DFT results

[rVV10] tetragonal AgCdSb₃ [#107], 2D sheet, thickness of 2 layers: mean NN distance = 2.937 Å, geometric thickness (center to center of the outermost atoms) = 14.21 Å, mean interlayer spacing ⟨d⟩ = 8.558 Å
[PBE+D3(BJ)] rhombohedral MgSbSe₃ [#148], 2D sheet, 1L nanosheet: mean NN distance = 2.563 Å, geometric thickness (center to center of the outermost atoms) = 3.630 Å, unit cell dimension a = 6.647 Å
[PBE] Mg2PBr [R3m], (11-20) surface, 4.2 Å film: mean NN distance = 2.449 Å, geometric slab thickness excluding atomic radii = 2.865 Å, minimum nearest-neighbour distance = 2.383 Å
[r2SCAN] orthorhombic Ta₃CN₂(010) [#38], 13.5 Å thick: mean NN distance = 2.054 Å, geometric slab thickness excluding atomic radii = 12.70 Å, minimum nearest-neighbour distance = 1.956 Å
[PBEsol] FeAlF5 [Immm], (100) surface, 3.6 Å film: mean NN distance = 1.789 Å, geometric slab thickness excluding atomic radii = 2.332 Å, minimum nearest-neighbour distance = 1.680 Å
[PBE+D3(BJ)] TiSSe [P3m1], sheet, 2 layers: mean NN distance = 2.452 Å, geometric thickness (center to center of the outermost atoms) = 8.781 Å, mean interlayer spacing ⟨d⟩ = 5.785 Å
[PBEsol] orthorhombic W₃Ge₂Si₄(100) [#42], 9.2 Å thick: mean NN distance = 2.535 Å, geometric slab thickness excluding atomic radii = 7.310 Å, minimum nearest-neighbour distance = 2.489 Å
[PBEsol] rocksalt HfC(001) [#225], 9.3 Å thick: mean NN distance = 2.257 Å, geometric slab thickness excluding atomic radii = 6.933 Å, minimum nearest-neighbour distance = 2.214 Å
[PBE] Mg₃Au, thin film exposing the (0001) face, thickness of about 13 Å, with substitution of the outermost Mg by Hg: mean NN distance = 2.776 Å, geometric thickness (center to center of the outermost atoms) = 11.89 Å, dNN between a substituted site and the rest of the film = 2.979 Å
[PBEsol] tetragonal LaOCl(100) [#129], 10.2 Å thick: mean NN distance = 2.552 Å, geometric slab thickness excluding atomic radii = 8.156 Å, minimum nearest-neighbour distance = 2.250 Å
[PBEsol] InGaAlAs3 [P3m1], (11-20) surface, 8.2 Å film: mean NN distance = 2.475 Å, geometric slab thickness excluding atomic radii = 7.082 Å, minimum nearest-neighbour distance = 2.437 Å
[PBEsol] TiW4 [C2/m], (100) surface, 19.2 Å film: mean NN distance = 2.647 Å, geometric slab thickness excluding atomic radii = 17.57 Å, minimum nearest-neighbour distance = 2.515 Å
[PBEsol] B2 CsI(110), 6.4 Å thick: mean NN distance = 3.824 Å, geometric slab thickness excluding atomic radii = 3.185 Å, minimum nearest-neighbour distance = 3.824 Å
[PBEsol] ordered Sc₀.₅In₀.₅N, thin film exposing the (112̄0) face, thickness of about 7 Å, with substitution of the outermost Sc by Al: mean NN distance = 1.946 Å, geometric thickness (center to center of the outermost atoms) = 5.247 Å, dNN between a substituted site and the rest of the film = 1.805 Å
[PBE] Heusler Ni₂MnSn(110) [#225], 6.4 Å thick: mean NN distance = 2.552 Å, geometric slab thickness excluding atomic radii = 4.717 Å, minimum nearest-neighbour distance = 2.490 Å
[PBEsol] columbite TiO₂(100), 6.8 Å thick: mean NN distance = 1.834 Å, geometric slab thickness excluding atomic radii = 6.580 Å, minimum nearest-neighbour distance = 1.770 Å